First-principles data

When Co2AgNi5 in P2 (-0.75% biaxial strain in the (001) plane) is calculated with PET-OMat-S (machine-learned potential), the average volume per atom is 11.5 A^3/atom.
We ran GGA-PBEsol on Ga₂SeSi in I4̄2d and found that its minimum optical phonon frequency ω_min at the Γ point (imaginary modes negative) is 65.88 cm^-1, its onset of the high-absorption region (α ≥ 10/μm) is 1.693 eV, its R at 589 nm is 44.05 %, its refractive index at 589 nm is 4.191, its optical extinction coefficient at a wavelength of 589 nm is 1.736 and its refractive index at 193 nm is 1.020.